crystal  symmetry  theory  remark  heat of formation [eV per atom]
magnesium germanium nitride  P3m1  PBEsol  doubtful  -0.45
Pt8Ge3Si5  Pm  PBEsol  -  -0.64
Ge4S2SeTe  Pm  PET-OMat-S (machine-learned potential)  doubtful: it includes the strain energy of another functional's geometry  -0.17
elpasolite cesium lithium lanthanum chloride  -  r2SCAN  doubtful: it includes the strain energy of another functional's geometry  -2.47